## Al1 Ba1 Si1 Zn2 (Fmm2)
vdW-DF3-opt2 results
volume: 21.2 Å³/atom